Relaxed structures from a DFT study of Cu substituting for Si at the coincidence interface of B20 CoSi(001) with O-terminated α-quartz SiO2(0001)

They can include metastable forms and reference structures, such as a clean host or a free molecule. Learned potentials proposed many of the starting structures, and made any amorphous part.

A slab (Co81CuO84Si115, net moment 20 μB), relaxed in r2SCAN with the first 53 atoms held:
281
Lattice="8.7644 0 0 -4.3822 17.5288 0 0 0 35.24" pbc="T T F"
Si 1.779 1.91 15.223
Si 1.935 6.838 15.227
Si 5.923 9.866 15.174
Si 1.665 12.05 15.224
Si -2.712 14.77 15.237
Si 5.79 0.029 15.268
Si 5.902 5.007 15.296
O 5.599 11.293 15.894
O 2.257 5.487 15.989
O 2.32 0.68 16.086
O -2.026 13.551 16.119
O 5.605 1.396 16.151
O 0.958 2.953 16.174
O -3.425 15.816 16.23
O 1.158 16.252 16.186
O 5.63 6.295 16.271
O 6.083 8.739 16.335
O 1.351 13.187 16.349
O 1.503 8 16.36
O 1.635 10.843 16.373
O 6.093 3.86 16.478
Si -2.283 12.115 17.011
Si 5.41 2.585 17.376
Si 5.689 7.503 17.513
Co 2.191 9.478 17.699
Si 1.246 11.928 17.727
Si 1.324 3.064 17.773
Si 1.353 16.142 17.834
Si -3.097 16.15 17.826
Co 2.169 0.791 17.932
Co 6.529 5.221 17.875
Co 2.159 5.287 17.875
Si 1.224 7.343 17.906
Co -2.199 9.685 18.043
Co 2.145 14.01 18.05
Co 6.538 0.801 18.093
Co -2.212 14.024 18.121
Si -0.047 0.686 18.599
Si -0.047 5.081 18.567
Si -0.059 9.455 18.641
Si 4.325 13.792 18.649
Co 3.506 2.916 18.703
Si 4.292 5.077 18.677
Si 4.324 9.534 18.676
Co -0.844 11.763 18.687
Si 4.316 0.619 18.761
Co 7.871 2.94 18.836
Co -0.959 7.318 18.767
Co 3.523 7.393 18.766
Si -0.055 13.936 18.759
Co 3.342 11.687 18.855
Co -0.933 16.084 18.909
Co 3.48 16.097 18.883
O 3.846 3.49 6.538
O -0.759 5.768 6.503
O 3.69 8.129 6.609
O -0.452 11.113 6.558
O -0.418 16.076 6.575
O 7.141 1.268 6.732
O 3.519 12.852 6.784
O 6.398 2.265 7.752
O 1.091 4.451 7.751
O 1.151 9.536 7.788
O 1.087 14.443 7.925
O 2.408 15.056 7.937
O 2.391 5.029 8.035
Si -0.181 5.534 7.992
Si 3.534 3.786 8.101
Si 3.533 8.801 8.07
O 2.458 10.099 8.08
Si -0.072 10.66 8.058
Si 3.469 13.759 8.115
Si -0.098 15.624 8.088
Si 7.651 1.365 8.268
O 4.856 14.473 8.534
O 0.301 2.002 8.615
O 4.869 9.469 8.675
O 0.432 6.816 8.752
O -1.31 9.952 8.807
O -1.332 14.918 8.847
O 2.895 2.535 8.914
O 4.761 4.419 8.934
O 7.418 4.91 8.925
O 0.471 11.818 9.039
O 0.451 16.808 9.043
O 3.005 7.643 9.072
O 7.364 0.181 9.313
O 2.988 12.825 9.346
Si 6.144 9.567 9.65
Si -2.712 14.601 9.605
Si 1.51 2.203 9.672
Si 6.118 4.529 9.796
Si 1.615 7.203 9.769
Si 1.66 12.23 10.036
Si 1.665 17.114 10.049
O 6.435 8.156 10.389
O -2.512 13.227 10.436
O 1.643 0.846 10.514
O 6.433 3.111 10.527
O 1.103 8.464 10.643
O 1.172 3.415 10.687
O -3.09 15.76 10.664
O 1.899 5.98 10.784
O 5.811 10.659 10.803
O 2.122 15.777 10.828
O 5.87 5.644 10.948
O 2.118 10.94 10.898
O 5.53 0.695 11.111
O 1.07 13.345 11.06
Si -2.838 12.093 11.52
Si -2.985 17.128 11.495
Si 1.472 4.681 11.625
Si 6.085 7.118 11.562
Si 1.506 9.652 11.633
Si 5.979 2.118 11.723
Si 1.544 14.671 11.845
O 4.732 7.599 12.31
O 4.55 12.433 12.308
O 0.102 4.944 12.448
O 0.128 10.052 12.37
O 4.405 17.284 12.361
O 4.73 2.753 12.511
O -1.696 17.084 12.467
O 2.692 4.422 12.648
O -1.659 12.009 12.645
O 0.27 15.276 12.616
O 7.234 1.897 12.725
O -1.486 7.055 12.671
O 2.618 9.188 12.701
O 2.717 14.291 12.895
Si 8.179 0.797 13.449
Si 3.838 8.403 13.371
Si -0.638 11.012 13.387
Si -0.651 16.327 13.416
Si 3.778 3.599 13.489
Si -0.539 6.011 13.468
Si 3.831 13.284 13.467
O 0.698 1.522 14.086
O 0.285 17.456 14.109
O 0.654 6.791 14.223
O 4.75 9.493 14.163
O 0.441 11.906 14.205
O 4.721 4.653 14.302
O 4.941 14.137 14.266
O -1.427 10.05 14.434
O 3.05 2.637 14.537
O 3.241 7.379 14.456
O 3.068 12.245 14.477
O -1.493 15.45 14.475
O 7.267 0.054 14.586
O 7.304 5.21 14.552
Co 1.256 2.038 20.026
Si 2.148 4.278 20.02
Si 6.481 4.251 20.011
Co 5.619 6.396 20.036
Si 2.135 8.648 20.032
Co 1.22 10.755 19.992
Co 5.626 2.051 20.082
Co 1.257 6.404 20.057
Si 6.481 8.627 20.071
Co 5.622 10.803 20.117
Si -2.29 12.982 20.09
Si 2.112 13.038 20.115
Co -3.168 15.173 20.129
Si -2.276 17.421 20.107
Si 2.133 17.412 20.126
Co 1.234 15.187 20.168
Si 3.481 2.073 20.885
Si 7.878 2.071 20.899
Co 4.376 4.195 20.946
Si -0.89 6.444 20.861
Si 3.492 6.449 20.879
Si -0.915 10.825 20.86
Si 3.484 10.821 20.913
Si 3.486 15.209 20.948
Co 0.022 4.191 20.97
Co 0.01 8.591 20.97
Co 4.38 8.581 20.983
Co 0.005 12.941 21.003
Co 4.365 12.952 21.036
Si -0.913 15.213 20.968
Co 0.014 17.356 21.039
Co 4.378 17.356 21.031
Co 2.181 5.116 22.219
Co 6.566 5.118 22.186
Co -2.213 9.502 22.23
Co 2.178 9.519 22.225
Co 2.165 0.758 22.251
Co 6.574 0.763 22.267
Si 1.311 2.88 22.299
Si 5.672 2.893 22.288
Si 1.313 7.253 22.27
Si 5.696 7.254 22.278
Si 1.294 11.635 22.305
Si 5.693 11.635 22.334
Co -2.215 13.87 22.254
Co 2.189 13.892 22.281
Si -3.091 16.025 22.347
Si 1.297 16.035 22.37
Si -0.073 5.086 23.086
Si 4.314 5.069 23.093
Co -0.938 7.317 23.133
Co 3.452 7.31 23.146
Si -0.093 9.466 23.104
Si 4.331 9.458 23.129
Si -0.07 13.851 23.129
Si -0.07 0.697 23.162
Si 4.274 0.691 23.171
Co 3.442 2.928 23.167
Co 7.794 2.954 23.152
Co -0.938 11.704 23.183
Co 3.409 11.692 23.179
Si 4.318 13.83 23.177
Co -0.964 16.102 23.184
Co 3.422 16.082 23.202
Co 5.604 2.012 24.41
Co 1.252 6.376 24.402
Co 5.638 6.38 24.412
Co 1.26 10.739 24.412
Co 1.241 2.015 24.456
Si 2.124 4.232 24.484
Si 6.513 4.264 24.525
Si 2.148 8.615 24.462
Si 6.524 8.628 24.507
Co 5.643 10.769 24.478
Co 1.294 15.136 24.473
Co -3.152 15.158 24.48
Si -2.252 13.002 24.585
Si 2.142 12.971 24.614
Si -2.287 17.372 24.611
Si 2.103 17.388 24.601
Si -0.929 15.146 25.211
Si 3.474 2.073 25.342
Si 7.878 2.115 25.299
Co -0.005 4.25 25.335
Co 4.38 4.218 25.339
Si 3.535 6.438 25.309
Si -0.874 6.47 25.309
Co 4.402 8.549 25.335
Co 0.001 8.607 25.317
Co -0.039 13.018 25.31
Si 3.497 10.818 25.352
Si -0.82 10.869 25.412
Co 4.39 12.945 25.408
Si 3.529 15.12 25.403
Co 4.31 17.388 25.363
Co -0.031 17.345 25.457
Co 6.483 1.008 26.635
Co 2.188 5.146 26.57
Co 6.566 5.206 26.616
Si 1.3 7.255 26.609
Co 2.236 9.417 26.574
Co -2.207 9.516 26.62
Co 2.144 0.791 26.703
Co 2.163 13.686 26.828
Co -2.183 13.917 26.788
Co 2.217 16.285 26.79
Si 1.252 2.95 26.872
Si 5.673 7.294 26.918
Co 1.145 11.437 26.869
Si 5.738 11.634 26.91
Si 5.633 3.083 27.012
Co 0.236 15.149 27.103
Co -3.908 16.026 27.323
Si -0.124 0.844 27.441
Co 7.846 3.022 27.45
Si -1.624 16.278 27.382
Si 4.368 0.894 27.503
Co 3.434 3.019 27.471
Si 4.328 5.157 27.529
Co 3.442 7.278 27.497
Co -0.84 7.364 27.52
Si 4.342 9.412 27.531
Si -0.12 9.591 27.519
Co 3.495 11.577 27.49
Si -0.072 5.105 27.597
Si -0.246 13.015 27.599
Si 4.438 13.658 27.64
Si 2.85 15.178 28.607
Cu 1.463 8.367 28.689
Si 1.837 6.079 28.776
